First-principles data

| Crystal | Symmetry | Functional | ΔE_f [eV atom⁻¹] |
|---|---|---|---|
| CrZnP2O7 | P-1 | DFT-HSE06 | -2.19 |
| InRu2Pa | Fm-3m | DFT-r2SCAN | -0.43 |
| CoSbSe | P2/m | r²SCAN+rVV10 | -0.20 |
| Cu4USi2 | Cmmm | DFT-r2SCAN | -0.27 |
| Si3Te2S | P-3m1 | r²SCAN+rVV10 | 0.23 |
| IrCaGe3 | I4mm | DFT-r2SCAN | -0.54 |
| CuFeTa4 | P4/mcc | DFT-r2SCAN | 0.00 |
| Sr3Nb4O12 | Im-3m | DFT-r2SCAN | -3.12 |